Calculated properties

r2SCAN+rVV10 gives CaZn2Si2 in C2/m an E_form of -0.34 eV per atom.

r2SCAN+rVV10 gives a (112̄0) slab of ilmenite-type ZnSnO₃ in R3̄ an ionization potential (semilocal DFT) of 8.07 eV and an EA (semi-local DFT) of 5.89 eV.

r2SCAN meta-GGA predicts that Nb₂Fe₃Co in P6₃/mmc has an elongation of the equilibrium crystal shape of 1.022, a flatness of the equilibrium crystal shape of 1, a percentage area of the main crystallographic form in the equilibrium habit of 31 %, a weighted surface energy of the Wulff shape of 2.65 J m⁻², a nanoparticle formation energy (size 5 nm) of 0.232 eV per atom and a sphericity of the equilibrium crystal shape of 0.98.

DD-r2SCANH with spin-orbit coupling gives stannite CuZn₂GaS₄ a theoretical band gap Eg of 2.98 eV.

r2SCAN with the RPA's correction predicts that a neutral N vacancy in V2RuN in P63/mmc has a N vacancy formation energy with RPA correction of 2.66 eV.

r2SCAN meta-GGA predicts that LuMn2Ga2C in P4/mmm has a total magnetic moment per atom of 0.00 μ_B/atom.

r2SCAN+rVV10 predicts that rutile (TiO₂) has a weighted surface energy of the Wulff shape of 1.226 J m⁻², a percentage area of the main crystallographic form in the equilibrium habit of 43 %, a flatness of the equilibrium crystal shape of 1, an elongation of the equilibrium crystal shape of 1.46, a sphericity of the equilibrium crystal shape of 0.92 and a nanoparticle formation energy (size 5 nm) of -3.268 eV per atom. Measurements on it find a mean surface energy of 2.2 J/m² (rutile, calorimetry).

r2SCAN meta-GGA predicts that BaCoSiO₄ in P6₃ (remark: the magnetic order is undecided) has a maximum local moment m_max of 2.43 μB, a μ_0M_s of 0.00 T and an energy advantage of parallel spin alignment over the best alternative arrangement of -2 meV per magnetic atom.